First-principles data

Compound, Space group, Case, Functional, Result
monoclinic Cd₂TeSe, Cm, -, GLLB-SC, computed bandgap energy 1.13 eV
rhombohedral Sb₂Te₃ (antimony telluride), R-3m, "atomically thin sheet, 1-layer-thick film", HSE06, electron affinity (EA) 4.09 eV
monoclinic Ta₂O₅ (tantalum pentoxide), Cm, "neutral v(O) defect (site 11 of 11), 42-atom cell, Ta-rich growth conditions", r²SCAN, formation energy 0.60 eV
tetragonal SnSi₅, I-4m2, -, PBEsol, lattice parameter a 3.963 Å; c 16.93 Å